{"formula": "AgAlTeSe", "sg": "I212121", "xc": "PET-MAD-S 1.6+D3(BJ) (machine-learned potential)", "atomic volume [Å3/atom]": 27.0}
{"formula": "Co₄Cu₅", "sg": "I4/mmm", "xc": "MACE-MPA-0 (machine-learned potential)", "formation enthalpy [eV/atom]": 0.15}
{"formula": "CeCoSb2", "sg": "P4/nmm", "case": "(101) surface, 7.8 Å film", "xc": "DFT-PBEsol", "remark": "doubtful", "average nearest-neighbor distance [Å]": 2.570, "minimum interatomic distance [Å]": 2.219}
{"formula": "Ba3Mg2", "sg": "P4/mmm", "case": "(110) surface, 9.1 Å film", "xc": "MS-PBEl", "remark": "doubtful: it includes the strain energy of another functional's geometry", "surface energy σ [J/m^2]": 0.36}
{"formula": "Be₃HgS₄", "sg": "P4̄3m", "xc": "DFT-r2SCAN", "atomic volume [Å3/atom]": 17.0}
{"formula": "C₇GeSi₆Sn₂", "sg": "R3m", "xc": "DFT-r2SCAN", "lattice parameter a [Å]": 3.278, "lattice parameter c [Å]": 66.00}
{"formula": "HfTi2Sb", "sg": "Cmcm", "case": "(001) surface, 7.8 Å film", "xc": "DFT-HSE06", "density of states within about 0.2 eV of the Fermi energy [states/eV per atom]": 0.802}
{"formula": "Cr₆Ge₆Zr", "sg": "P6/mmm", "xc": "PET-OMat-S (machine-learned potential)", "min. optical phonon freq. at Γ (imag. as negative) [cm^-1]": 103.2}
{"formula": "C₃NS₄Y₈", "sg": "R3̄m", "case": "point defect Cl_S (site 2 of 2), 1 in every 8 substituted", "xc": "DFT-PBEsol", "remark": "doubtful", "ΔE_sub [eV]": 0.51}
{"formula": "BaSb₂Zn₂", "sg": "P3̄m1", "case": "(112̄0) surface plane, t_film = 9.1 Å", "xc": "DFT-PBEsol", "surface energy σ [J/m^2]": 0.44}
{"formula": "Bi₂Cl₉Cs₃", "sg": "P321", "case": "(0001) surface plane, t_film = 9.4 Å", "xc": "DFT-r2SCAN", "remark": "doubtful: it includes the strain energy of another functional's geometry", "surface energy σ [J/m^2]": 0.07}
{"formula": "AuMn₂S₄", "sg": "Fd3̄m", "case": "point defect Cu_Au, 1 in every 4 substituted", "xc": "DFT-HSE06", "total magnetic moment per cell [μB]": 27.95, "largest on-site spin moment [μB]": 3.722}
{"formula": "RhPt8Pd2", "sg": "C2/m", "case": "(001) surface, 11.9 Å film", "xc": "DFT-PBEsol", "WF [eV]": 5.22}
{"formula": "HfMgZn", "sg": "P4/nmm", "xc": "MACE-MPA-0 (machine-learned potential)", "remark": "doubtful: it relaxed to a cell whose proportions differ from the given one's by over 8%", "elastic stiffness coefficient c44 [GPa]": 51.87, "Poisson's ratio from the Hill-averaged bulk and shear moduli": 0.279, "polycrystalline P-wave velocity [km s⁻¹]": 3.906, "polycrystalline transverse sound velocity [km s⁻¹]": 2.164, "Debye temperature from elastic constants [K]": 266.8}
{"formula": "CuMgPd₂", "case": "(110)-oriented film, with a thickness of about 11 Å", "xc": "DFT-HSE06", "computed energy gap [eV]": 0.00}
{"formula": "AsC₂SnTa₄", "sg": "P6̄m2", "case": "neutral point defect Taᵢ, 32-atom simulation cell, with respect to the elemental phases", "xc": "SevenNet-l3i5 (machine-learned potential)", "defect formation enthalpy ΔHf [eV]": 5.23}
{"formula": "L12 GeNi₃", "sg": "Pm3̄m", "case": "point defect Ga_Ge, 25% Ga doping", "xc": "DFT-PBEsol", "density of states within about 0.4 eV of the Fermi energy [states/eV per atom]": 0.862}
{"formula": "Ag2In3Bi", "sg": "Fmm2", "case": "(110) surface, 9.9 Å film", "xc": "vdW-DF3-opt1", "density of states within about 0.2 eV of the Fermi energy [states/eV per atom]": 0.381}
{"formula": "CuAsSe2", "sg": "Pnma", "case": "neutral Cu-on-As antisite, 32-atom cell", "xc": "rVV10", "average displacement of first-nearest-neighbor atoms away from the defect site [Å]": 0.037, "maximum host-atom displacement Δr_max [Å]": 0.164}
{"formula": "Pd₂Si₂Sr", "sg": "I4/mmm", "case": "(100) surface plane, t_film = 6.4 Å", "xc": "DFT-PBEsol", "surface energy σ [J/m^2]": 1.15}
{"formula": "F₈Ge₂Sn", "case": "freestanding sheet", "xc": "DFT-HSE06", "E_vac − E_VBM [eV]": 7.98}
{"formula": "MoW3S6", "sg": "Pm", "xc": "GFN1-xTB (tight binding)", "density of states within about 0.4 eV of the Fermi energy [states/eV per atom]": 0.316, "enthalpy of mixing ΔH_mix from the P21/m end members Mo₂S₃ and W₂S₃ [meV atom⁻¹]": -32.72}
{"formula": "Hf₅N₆Nb", "sg": "P6̄m2", "case": "neutral point defect Vac_Nb, 48-atom simulation cell, with respect to the elemental phases", "xc": "DFT-HSE06", "remark": "doubtful: it includes the strain energy of another functional's geometry", "defect formation enthalpy ΔHf [eV]": 3.20}
{"formula": "O₇Sc₂Zr₂", "sg": "C2/m", "case": "(010) surface plane, t_film = 13.3 Å", "xc": "rSCAN", "electron affinity (EA) [eV]": 2.74}
{"formula": "Ga₄ScTi₂", "sg": "I4/mmm", "xc": "DFT-PBEsol", "formation enthalpy [eV/atom]": -0.57}
{"formula": "InGaAl2P4", "sg": "I-42m", "case": "neutral Ga-on-Al antisite, 40-atom cell, from the pure elements", "xc": "PET-OMat-S (machine-learned potential)", "defect formation enthalpy ΔHf [eV]": 0.44}
{"formula": "C₅Ge₂Si₇", "sg": "Imm2", "case": "neutral point defect Siᵢ, 28-atom simulation cell", "xc": "r2SCAN-L", "density of states within about 0.4 eV of the Fermi energy [states/eV per atom]": 0.119}
{"formula": "BaCd₂Cs₂S₄", "sg": "C2/m", "xc": "DFT-r2SCAN", "atomic volume [Å3/atom]": 32.5}
{"formula": "chalcopyrite CdSb₂Sn", "case": "(110) surface plane, t_film = 13.8 Å", "xc": "DFT-PBEsol", "E_vac − E_VBM [eV]": 4.57}
{"formula": "GeNbTi", "sg": "P6̄2m", "case": "(101̄0) surface plane, t_film = 17.8 Å", "xc": "BEEF-vdW", "density of states within about 0.2 eV of the Fermi energy [states/eV per atom]": 0.692}
{"formula": "NiRh", "sg": "I4₁/amd", "case": "(100) surface plane, t_film = 5.4 Å", "xc": "DFT-HSE06", "remark": "doubtful: it includes the strain energy of another functional's geometry", "surface energy σ [J/m^2]": 1.25}
{"formula": "BiIn₂SbTe₄", "sg": "P2/m", "case": "neutral point defect Vac_In (site 2 of 2), 32-atom simulation cell", "xc": "DFT-HSE06", "computed HOMO-LUMO gap [eV]": 0.000}